Formula	Space group	Case	Theory	Result
tetragonal LiIrSb	P4/nmm, #129	Ir-193 Mossbauer data	r2SCAN	nuclear quadrupole splitting of Ir 0.84 mm/s; zz component of the Ir electric-field-gradient tensor in its principal axis system 5.42 ×10²¹ V/m²; EFG asymmetry parameter η at the Ir site 0.00
tetragonal Ti₂Ir₂Cu₂GaAl	P4̄m2, #115	Ir-193 Mossbauer data	r2SCAN	nuclear quadrupole splitting of Ir -0.04 mm/s; zz component of the Ir electric-field-gradient tensor in its principal axis system -0.26 ×10²¹ V/m²; EFG asymmetry parameter η at the Ir site 0.12
CaAu2P4	Fddd	197Au Mössbauer spectrum	r2SCAN	nuclear quadrupole splitting of Au -8.14 mm/s; zz component of the Au electric-field-gradient tensor in its principal axis system -76.3 ×10²¹ V/m²; EFG asymmetry parameter η at the Au site 0.20
monoclinic La₄Ir₂S	C2/m, #12	Ir-193 Mossbauer data	r2SCAN	nuclear quadrupole splitting of Ir -1.25 mm/s; zz component of the Ir electric-field-gradient tensor in its principal axis system -8.08 ×10²¹ V/m²; EFG asymmetry parameter η at the Ir site 0.21
K3AuTe	Cmcm	197Au Mössbauer spectrum	r2SCAN+rVV10	nuclear quadrupole splitting of Au 0.18 mm/s; zz component of the Au electric-field-gradient tensor in its principal axis system 1.73 ×10²¹ V/m²; EFG asymmetry parameter η at the Au site 0.12
triclinic C₁₁H₁₀AuCl₄N	P1̄, #2	Au-197 Mossbauer data	r2SCAN+rVV10	nuclear quadrupole splitting of Au 0.35 mm/s; zz component of the Au electric-field-gradient tensor in its principal axis system 2.87 ×10²¹ V/m²; EFG asymmetry parameter η at the Au site 0.94
rhombohedral Mg₃Ir₂In₂	R3̄m, #166	Ir-193 Mossbauer data	r2SCAN	nuclear quadrupole splitting of Ir 1.24 mm/s; zz component of the Ir electric-field-gradient tensor in its principal axis system 8.01 ×10²¹ V/m²; EFG asymmetry parameter η at the Ir site 0.00
orthorhombic Ti₂AuC	Cmcm, #63	Au-197 Mossbauer data	r2SCAN	nuclear quadrupole splitting of Au 2.00 mm/s; zz component of the Au electric-field-gradient tensor in its principal axis system 18.9 ×10²¹ V/m²; EFG asymmetry parameter η at the Au site 0.02
orthorhombic La₂Mg₄IrPd	Amm2, #38	Ir-193 Mossbauer data	r2SCAN	nuclear quadrupole splitting of Ir 4.71 mm/s; zz component of the Ir electric-field-gradient tensor in its principal axis system 26.6 ×10²¹ V/m²; EFG asymmetry parameter η at the Ir site 0.98
MoIrPt	Imm2	193Ir Mössbauer spectrum	r2SCAN	nuclear quadrupole splitting of Ir 1.05 mm/s; zz component of the Ir electric-field-gradient tensor in its principal axis system 6.70 ×10²¹ V/m²; EFG asymmetry parameter η at the Ir site 0.31
TlAuCl5	P-1	197Au Mössbauer spectrum	r2SCAN+rVV10	nuclear quadrupole splitting of Au 0.55 mm/s; zz component of the Au electric-field-gradient tensor in its principal axis system 5.13 ×10²¹ V/m²; EFG asymmetry parameter η at the Au site 0.30
tetragonal Rh₅Ir	P4/mmm, #123	Ir-193 Mossbauer data	r2SCAN	nuclear quadrupole splitting of Ir 0.22 mm/s; zz component of the Ir electric-field-gradient tensor in its principal axis system 1.45 ×10²¹ V/m²; EFG asymmetry parameter η at the Ir site 0.00
monoclinic AuCrO₄	P2₁/m, #11	Au-197 Mossbauer data	r2SCAN	nuclear quadrupole splitting of Au 1.16 mm/s; zz component of the Au electric-field-gradient tensor in its principal axis system 10.9 ×10²¹ V/m²; EFG asymmetry parameter η at the Au site 0.16
tetragonal Ti₂MnAu	P4/mmm, #123	Au-197 Mossbauer data	r2SCAN	nuclear quadrupole splitting of Au -1.74 mm/s; zz component of the Au electric-field-gradient tensor in its principal axis system -16.4 ×10²¹ V/m²; EFG asymmetry parameter η at the Au site 0.00
rhombohedral MgAu₂Zn₄	R3̄m, #166	Au-197 Mossbauer data	r2SCAN	nuclear quadrupole splitting of Au 1.00 mm/s; zz component of the Au electric-field-gradient tensor in its principal axis system 9.47 ×10²¹ V/m²; EFG asymmetry parameter η at the Au site 0.00
orthorhombic La₂Ag₂Au	Amm2, #38	Au-197 Mossbauer data	r2SCAN	nuclear quadrupole splitting of Au 3.04 mm/s; zz component of the Au electric-field-gradient tensor in its principal axis system 25.7 ×10²¹ V/m²; EFG asymmetry parameter η at the Au site 0.85
monoclinic RhAuBi₄	C2/c, #15	Au-197 Mossbauer data	r2SCAN+rVV10	nuclear quadrupole splitting of Au -1.92 mm/s; zz component of the Au electric-field-gradient tensor in its principal axis system -16.2 ×10²¹ V/m²; EFG asymmetry parameter η at the Au site 0.88
hexagonal Mg₃Ir₂PtIn₃	P6̄2m, #189	Ir-193 Mossbauer data	r2SCAN	nuclear quadrupole splitting of Ir 1.19 mm/s; zz component of the Ir electric-field-gradient tensor in its principal axis system 7.71 ×10²¹ V/m²; EFG asymmetry parameter η at the Ir site 0.00
orthorhombic LaIrPtAl₅	Imm2, #44	Ir-193 Mossbauer data	r2SCAN	nuclear quadrupole splitting of Ir -0.16 mm/s; zz component of the Ir electric-field-gradient tensor in its principal axis system -0.96 ×10²¹ V/m²; EFG asymmetry parameter η at the Ir site 0.68
tetragonal Ba₂Au₄In₂Ga	I4/mmm, #139	Au-197 Mossbauer data	r2SCAN	nuclear quadrupole splitting of Au -3.00 mm/s; zz component of the Au electric-field-gradient tensor in its principal axis system -27.9 ×10²¹ V/m²; EFG asymmetry parameter η at the Au site 0.28
monoclinic Zr₃CoAu	C2/m, #12	Au-197 Mossbauer data	r2SCAN	nuclear quadrupole splitting of Au 0.54 mm/s; zz component of the Au electric-field-gradient tensor in its principal axis system 4.82 ×10²¹ V/m²; EFG asymmetry parameter η at the Au site 0.61
tetragonal Sr₂Pd₄AuAs₃	P4̄m2, #115	Au-197 Mossbauer data	r2SCAN	nuclear quadrupole splitting of Au 1.13 mm/s; zz component of the Au electric-field-gradient tensor in its principal axis system 10.6 ×10²¹ V/m²; EFG asymmetry parameter η at the Au site 0.00
monoclinic SrAu₄	C2/m, #12	Au-197 Mossbauer data	r2SCAN	nuclear quadrupole splitting of Au -1.76 mm/s; zz component of the Au electric-field-gradient tensor in its principal axis system -15.9 ×10²¹ V/m²; EFG asymmetry parameter η at the Au site 0.52
orthorhombic BaAuSF	Cmme, #67	Au-197 Mossbauer data	r2SCAN	nuclear quadrupole splitting of Au -4.86 mm/s; zz component of the Au electric-field-gradient tensor in its principal axis system -42.8 ×10²¹ V/m²; EFG asymmetry parameter η at the Au site 0.66
orthorhombic Fe₆NiIr	Cmmm, #65	Ir-193 Mossbauer data	r2SCAN	nuclear quadrupole splitting of Ir 1.84 mm/s; zz component of the Ir electric-field-gradient tensor in its principal axis system 11.8 ×10²¹ V/m²; EFG asymmetry parameter η at the Ir site 0.28
hexagonal La₂Au₃Zn₆	P6̄2m, #189	Au-197 Mossbauer data	r2SCAN	nuclear quadrupole splitting of Au 3.12 mm/s; zz component of the Au electric-field-gradient tensor in its principal axis system 29.3 ×10²¹ V/m²; EFG asymmetry parameter η at the Au site 0.11
trigonal AgCrIrO₆	P3̄1c, #163	Ir-193 Mossbauer data	r2SCAN	nuclear quadrupole splitting of Ir 0.62 mm/s; zz component of the Ir electric-field-gradient tensor in its principal axis system 3.65 ×10²¹ V/m²; EFG asymmetry parameter η at the Ir site 0.78
tetragonal Gd₂IrPb	P4/mmm, #123	Ir-193 Mossbauer data	r2SCAN	nuclear quadrupole splitting of Ir 0.75 mm/s; zz component of the Ir electric-field-gradient tensor in its principal axis system 4.88 ×10²¹ V/m²; EFG asymmetry parameter η at the Ir site 0.00
NiIr2	P-3m1	193Ir Mössbauer spectrum	r2SCAN	nuclear quadrupole splitting of Ir 0.35 mm/s; zz component of the Ir electric-field-gradient tensor in its principal axis system 2.26 ×10²¹ V/m²; EFG asymmetry parameter η at the Ir site 0.00
orthorhombic La₃IrSb	Pnma, #62	Ir-193 Mossbauer data	r2SCAN+rVV10	nuclear quadrupole splitting of Ir 7.28 mm/s; zz component of the Ir electric-field-gradient tensor in its principal axis system 47.2 ×10²¹ V/m²; EFG asymmetry parameter η at the Ir site 0.08
orthorhombic Y₂PtAuAl₄	Amm2, #38	Au-197 Mossbauer data	r2SCAN	nuclear quadrupole splitting of Au 1.38 mm/s; zz component of the Au electric-field-gradient tensor in its principal axis system 12.8 ×10²¹ V/m²; EFG asymmetry parameter η at the Au site 0.26
tetragonal Sc₃Ag₂Au	P4/mmm, #123	Au-197 Mossbauer data	r2SCAN	nuclear quadrupole splitting of Au -0.68 mm/s; zz component of the Au electric-field-gradient tensor in its principal axis system -6.38 ×10²¹ V/m²; EFG asymmetry parameter η at the Au site 0.00